With r2SCAN+rVV10, we obtain for the (102) surface of beta-V2O5 (P21/m) (ending in O over V, O, O, O, 2 O, 2 V, 2 O, V and O) a mean of the two principal surface stresses (tension positive) of 0.4 N/m.
Calculations on a randomly mixed alloy of (Ag$_{0.125}$Cu$_{0.875}$)$_{2}$ZnSiS$_{4}$ (Pc, monoclinic) with HSE06 yield an E$_{c}$(k ≈ (0.42, 0.02, −0.44)) − E$_{VBM}$ of 3.34 eV.